Crystal; Symmetry; Case; Method; Remark; Result; experiment
MgCd3Te4; R3m; (11-20) surface, 4.6 Å film; DFT-LDA; -; electron affinity χ 3.26 eV; -
GeBiSbTe4; R3m; sheet, 1 layer; SCAN; doubtful: it includes the strain energy of another functional's geometry; energy of cleavage 0.14 J m-2; -
HfSiO4; Cmmm; (010) facet, 9.8 Å film; DFT (PBEsol); -; IP 6.83 eV; -
In6C3Te2S; Cm; -; MACE-MPA-0 (machine-learned potential); -; heat of formation 0.41 eV/atom; -
Ga2Al3As4Sb; R3m; (11-20) facet, 4.1 Å film; DFT (PBE); -; surface energy per unit area 0.46 J m-2; -
Na2TaNbO6; P4/m; -; HSE06 hybrid DFT; doubtful: it includes the strain energy of another functional's geometry; mixing energy relative to NaNbO3 and NaTaO3 in the P4/mbm structure 0.338 meV/atom; -
Sc3Cd; P63/mmc; (0001) surface, 13.0 Å film; DFT (PBEsol); doubtful: it includes the strain energy of another functional's geometry; surface energy per unit area 1.31 J m-2; -
K2PbP3; R-3m; -; r2SCAN meta-GGA; doubtful: the cell and its end members may not have kept one structure; mixing energy relative to KPb2 and KP2 in the Fd-3m structure -33.46 meV/atom; -
LuIn2GaO6; R3; F at the O position (site 1 of 2), 1 in 24; SevenNet-l3i5 (machine-learned potential); -; substitutional energy -0.39 eV; -
low cristobalite (SiO2); -; (001) facet, 7.1 Å film; r²SCAN+D4; -; electron affinity χ 4.34 eV; SiO2 (amorphous): electron affinity 0.9 eV (298 K)
HfTiSi2; P21/m; (010) surface, 5.6 Å film; DFT (PBE); -; surface energy per unit area 1.83 J m-2; -
B20 MnSi; P2_13; (001) facet, 6.7 Å film; AM05; -; calculated bandgap 0.00 eV; bulk MnSi (P213): band gap 0 eV (a metal, no gap)
Ga2ScInN4; Pmmm; -; DFT (PBE); -; density of electronic states g(E) within roughly 0.4 eV on either side of the Fermi level 0.063 states/eV per atom; -
TiSiC2; P3m1; (11-20) facet, 4.9 Å film; DFT (PBE); doubtful: it includes the strain energy of another functional's geometry; surface energy per unit area 2.03 J m-2; -
tetragonal HfO2; -; Y at the Hf position, 1 in 8; MACE-MPA-0 (machine-learned potential); -; substitutional energy 2.03 eV; -
ScCu3In2O6; C2/m; (010) surface, 9.8 Å film; DFT-LDA; -; electron affinity χ 4.18 eV; -